{"formula": "near-interfacial H_i defect in an a-HfO2/a-InGa3Zn2O8 stack", "case": "0.6 Å from interface 2 in a-InGa3Zn2O8, bonded to 1 O for q = +1 and to 1 Ga + 1 Hf for q = -1", "xc": "DFT-HSE06", "remark": "one site in one model; shallow levels aren't counted", "stable defect charge from VBM to CBM of amorphous InGa3Zn2O8 [e]": 1}
{"formula": "near-interfacial H_i defect in an a-Al2O3/a-InGa3Zn2O8 stack", "case": "0.1 Å from interface 2 in a-InGa3Zn2O8, bonded to 1 O for q = +1 and to 1 Ga + 1 In for q = -1", "xc": "DFT-HSE06", "remark": "one site in one model; shallow levels aren't counted; includes a wider rearrangement of the stack", "stable defect charge from VBM to CBM of amorphous InGa3Zn2O8 [e]": 1}